Simulation summary

r2SCAN+U gives BaFeF$_{6}$ [I4/mmm] an electron effective mass in the ab plane of 2.7 mₑ and an effective mass of electrons along the crystallographic c axis of 1.0 mₑ.
r2SCAN+rVV10 gives Cs$_{2}$SrU$_{2}$S$_{7}$ [I4/mmm] an electron effective mass in the ab plane of 4.9 mₑ.
r2SCAN meta-GGA predicts that CaDyCuSe3 [Cmcm] has a m$_{e}$* along a of 0.35 mₑ, an effective mass of electrons along the crystallographic c axis of 1.1 mₑ and an electron effective mass m$_{e}$* along the b direction of 1.4 mₑ.
r2SCAN meta-GGA predicts that K$_{2}$Ag$_{2}$NpS$_{4}$ [C2/m] has an electron effective mass m$_{e}$* along the b direction of 4.6 mₑ, an effective mass of electrons at an angle of 9° to the normal of the (100) plane of 9.4 mₑ and a conduction-band effective mass at 9° from the c axis of 31 mₑ.
r2SCAN meta-GGA predicts that RaMnH$_{9}$ [P6$_{3}$/mmc] has an electron effective mass in the ab plane of 2.4 mₑ and an effective mass of electrons along the crystallographic c axis of 0.65 mₑ.
r2SCAN+rVV10 predicts that Rb$_{2}$NaTlCl$_{6}$ [P2$_{1}$/c] has an electron effective mass at 3° from the a axis of 0.85 mₑ and a conduction-band effective mass normal to that direction of 0.72 mₑ.
r2SCAN+rVV10 gives K$_{2}$Li$_{2}$ThSe$_{4}$ [C2/m] an electron effective mass m$_{e}$* along the b direction of 0.58 mₑ and an effective mass of electrons along the crystallographic c axis of 0.65 mₑ.
r2SCAN+rVV10 predicts that NaAgGeBr4 [Imma] has an electron effective mass m$_{e}$* along the b direction of 0.29 mₑ, a m$_{e}$* along a of 0.71 mₑ and an effective mass of electrons along the crystallographic c axis of 0.90 mₑ.
r2SCAN+rVV10 predicts that CsNaTl$_{2}$Br$_{8}$ [I$\bar{4}$] has an electron effective mass in the ab plane of 0.48 mₑ and an effective mass of electrons along the crystallographic c axis of 0.66 mₑ.
r2SCAN meta-GGA predicts that Rb$_{2}$Re$_{3}$S$_{6}$ [C2/c] has a m$_{e}$* along a of 1.4 mₑ, an out-of-plane (⊥ ab) electron effective mass m* of 1.9 mₑ and an electron effective mass m$_{e}$* along the b direction of 4.9 mₑ.
r2SCAN meta-GGA predicts that Ca$_{5}$V$_{3}$O$_{12}$F [P$\bar{1}$] has an electron effective mass at 8° from the a axis of 11 mₑ and an effective mass of electrons at an angle of 6° to [01$\bar{1}$] of 33 mₑ.
r2SCAN meta-GGA predicts that Li8CrS6 [P63cm] has an electron effective mass in the ab plane of 9.0 mₑ and an effective mass of electrons along the crystallographic c axis of 14 mₑ.
r2SCAN+rVV10 gives β-AgIO$_{3}$ an effective mass of electrons along the crystallographic c axis of 0.76 mₑ, a m$_{e}$* along a of 1.1 mₑ and an electron effective mass m$_{e}$* along the b direction of 1.9 mₑ.
r2SCAN meta-GGA gives Ba$_{3}$CaPdO$_{6}$ [R$\bar{3}$c] an electron effective mass in the ab plane of 6.1 mₑ and an effective mass of electrons along the crystallographic c axis of 4.5 mₑ.
r2SCAN meta-GGA predicts that EuAlTaO$_{5}$ [C2/c] has a conduction-band effective mass at 9° from the c axis of 0.53 mₑ, an effective mass of electrons at an angle of 9° to the normal of the (100) plane of 2.9 mₑ and an electron effective mass m$_{e}$* along the b direction of 3.5 mₑ.
r2SCAN+rVV10 predicts that CsTbGeS$_{4}$ [P2$_{1}$] has an electron effective mass m$_{e}$* along the b direction of 0.51 mₑ and a m$_{e}$* along a of 2.3 mₑ.
r2SCAN+rVV10 gives Zr$_{2}$AtBr$_{5}$ [Amm2] an effective mass of electrons along the crystallographic c axis of 0.99 mₑ, an electron effective mass m$_{e}$* along the b direction of 1.5 mₑ and a m$_{e}$* along a of 3.3 mₑ.
r2SCAN meta-GGA gives Ca$_{2}$PbTeO$_{6}$ [R3] an electron effective mass in the ab plane of 0.93 mₑ and an effective mass of electrons along the crystallographic c axis of 0.90 mₑ.
r2SCAN+rVV10 gives La$_{2}$GeI$_{2}$ [P$\bar{3}$m1] an electron effective mass in the ab plane of 0.31 mₑ and an effective mass of electrons along the crystallographic c axis of 1.2 mₑ.
r2SCAN+rVV10 gives K2LiRhBr6 [P-3m1] an electron effective mass in the ab plane of 0.74 mₑ and an effective mass of electrons along the crystallographic c axis of 10 mₑ.
r2SCAN meta-GGA gives LiNbO$_{3}$ [Amm2] a m$_{e}$* along a of 0.38 mₑ and an electron effective mass m$_{e}$* along the b direction of 0.38 mₑ.
r2SCAN meta-GGA gives KCu2VSe4 [Ama2] an effective mass of electrons along the crystallographic c axis of 2.2 mₑ, an electron effective mass m$_{e}$* along the b direction of 5.5 mₑ and a m$_{e}$* along a of 9.4 mₑ.
r2SCAN+rVV10 gives C$_{2}$H$_{6}$Cl$_{3}$O$_{2}$Ta [P$\bar{1}$] an effective mass of electrons at an angle of 6° to [110] of 19 mₑ and a m$_{e}$* along [1$\bar{1}$0] of 24 mₑ.
r2SCAN+rVV10 gives LiH$_{2}$At [Cmcm] a m$_{e}$* along a of 0.28 mₑ, an effective mass of electrons along the crystallographic c axis of 0.69 mₑ and an electron effective mass m$_{e}$* along the b direction of 1.0 mₑ.
r2SCAN+U+rVV10 gives YCrF$_{6}$ [C2/m] a conduction-band effective mass at 2° from the c axis of 2.9 mₑ, an effective mass of electrons at an angle of 2° to the normal of the (100) plane of 4.9 mₑ and an electron effective mass m$_{e}$* along the b direction of 6.8 mₑ.
r2SCAN meta-GGA predicts that orthorhombic Ca$_{2}$Sn has an electron effective mass m$_{e}$* along the b direction of 0.14 mₑ, an effective mass of electrons along the crystallographic c axis of 0.62 mₑ and a m$_{e}$* along a of 0.66 mₑ.
r2SCAN meta-GGA gives NiAl$_{2}$S$_{4}$ [P4$_{1}$22] an electron effective mass in the ab plane of 7.4 mₑ and an effective mass of electrons along the crystallographic c axis of 3.0 mₑ.
r2SCAN meta-GGA gives Ba$_{3}$GaN$_{3}$ [P6$_{3}$/m] an electron effective mass in the ab plane of 0.22 mₑ and an effective mass of electrons along the crystallographic c axis of 0.63 mₑ.
r2SCAN+U gives V$_{4}$O$_{7}$F$_{5}$ [P1] an electron effective mass m$_{e}$* along the b direction of 0.97 mₑ.
r2SCAN meta-GGA gives Sr3Si2B6O16 [P-1] an effective mass of electrons at an angle of 9° to [10$\bar{1}$] of 0.49 mₑ, an effective mass of electrons at an angle of 20° to [111] of 0.56 mₑ and an effective mass of electrons at an angle of 22° to [1$\bar{1}$0] of 0.59 mₑ.
r2SCAN+U gives LiLa$_{2}$Fe$_{2}$Po$_{2}$O$_{12}$ [P3] an electron effective mass in the ab plane of 1.1 mₑ.
r2SCAN+U+rVV10 predicts that KNaFe2Br8 [P-3] has an electron effective mass in the ab plane of 24 mₑ.